First-principles data

Calculations on TlPd5Se (space group P4/mmm) with r2SCAN yield a real part of the dielectric function at 633 nm of -6.3 and an ε_2 at 633 nm of 22.
Calculations on YHfAl (space group P4/nmm) with r2SCAN yield a real part of the dielectric function at 633 nm of -6.7 and an ε_2 at 633 nm of 15.
Calculations on Zr7N8 (space group P-1) with r2SCAN yield a real part of the dielectric function at 633 nm of -4.7 and an ε_2 at 633 nm of 3.9.
With r2SCAN, we obtain for Sc2Pd5Zn (space group Pbam) a real part of the dielectric function at 633 nm of 12 and an ε_2 at 633 nm of 32.